According to r²SCAN, the 197Au Mössbauer spectrum of PtAuSn2 (Pmmn) has a ΔEQ(Au) of 3.37 mm/s, a principal EFG component Vzz at the Au site of 31.2 ×10²¹ V/m² and an electric field gradient asymmetry η at the gold nucleus of 0.33.
According to r2SCAN + SOC, CoCrAs (P-62m, #189) has a MAE density of 0.19 MJ/m³, an E_MAE of 0.024 meV per magnetic atom, an anisotropy field Ba of 0.38 T, a κ (magnetic hardness) of 0.39 and an upper bound on (BH)_max of 267 kJ/m³.
According to r2SCAN + SOC, CrInMnSe3 (Cmcm, #63) has a Mn orbital moment for magnetization along the a axis of 0.022 μ_B, a Cr orbital moment for magnetization along the a axis of -0.002 μ_B, an orbital magnetic moment of manganese with spins along the b axis of 0.020 μ_B and an orbital magnetic moment of chromium with spins along the b axis of 0.001 μ_B.
At the HSE06 + SOC level, n-type carriers in AgScS2O8 (C2/m, #12) shows a max. power factor/τ (T = 300 K) of 9.6 ×10¹⁰ W/(m K² s), a max. power factor/τ (T = 600 K) of 17 ×10¹⁰ W/(m K² s) and a max. power factor/τ (T = 900 K) of 20 ×10¹⁰ W/(m K² s).